Task: estimate the r2SCAN+rVV10 result for CH3EuO7S [P43].
Answer: per-atom electron population of the occupied Eu(5d) states 1.1, centroid of the occupied Eu 5d PDOS (E_VBM = 0) -4.05 eV, per-atom electron population of the occupied Eu(4f) states 6.2, centroid of the occupied Eu 4f PDOS (E_VBM = 0) -0.94 eV, per-atom electron population of the occupied H(1s) states 0.5 and centroid of the occupied H 1s PDOS (E_VBM = 0) -6.18 eV

Q: What does DFT-r2SCAN give for Pd7SrBa12 [R-3]?
A: The formation energy from the elements is -0.4 eV/atom.

Task: estimate the r2SCAN+U result for AgCoRuF6 [P-31c].
Answer: maximum spin moment within an atomic sphere 2.65 Bohr magnetons

Task: estimate the r2SCAN+U result for MoMnBaO6 [P312].
Answer: magnetic polarization J 0.27 T

Task: estimate the DFT-r2SCAN result for Pt2Rb3O6 [R-3].
Answer: Drude plasma frequency 0.88 eV, Fermi velocity vF (rms) 1.76 ×10⁵ m/s, resistivity–mean free path product (ρλ) 125 ×10⁻¹⁶ Ω m², smallest principal plasma frequency 0.11 eV, ħω_p (max) 1.51 eV and product of bulk resistivity and mean free path (ρ0λ) along the optimal axis 42.6 ×10⁻¹⁶ Ω m²

Task: estimate the DFT-r2SCAN result for PdHf4C3 [R-3m].
Answer: real permittivity ε′ at 633 nm 0.01 and imaginary part of the dielectric function at 633 nm 18

Q: What does r2SCAN+rVV10 shifted to the HSE06 gap give for Sr2P3 [P2_1/c]?
A: The long-wavelength limit of the optical refractive index n∞ is 3.03, the electronic part of the relative permittivity (εel) is 9.21, the n(589 nm) is 3.84, the long-wavelength Δn is 0.234, the birefringence value (Δn) at λ = 589 nm is 0.709 and the direct optical absorption onset E_onset at 1 μm⁻¹ is 1.82 eV.

Q: What does DFT-r2SCAN give for CoYSi3 [I4mm]?
A: The ρ × λ (worst axis) is 19.1 ×10⁻¹⁶ Ω m².